M-phase (P21/c) Hf0.5Zr0.5O2 (-111) film with 5 layers of metal ions and vacuum on both sides, Hf and Zr in alternate planes, with 4 × (O replaced by 2 F) on each face per 44 Å² cell / r2SCAN+rVV10 (remark: not checked against measurements) / average Bader charge on the cations of cation plane 1, counting from the surface of higher vacuum energy: 2.74 e / average Bader charge on the cations of cation plane 2, counting from the surface of higher vacuum energy: 2.67 e / average Bader charge on the cations of cation plane 3, counting from the surface of higher vacuum energy: 2.67 e / average Bader charge on the cations of cation plane 4, counting from the surface of higher vacuum energy: 2.67 e / average Bader charge on the cations of cation plane 5, counting from the surface of higher vacuum energy: 2.74 e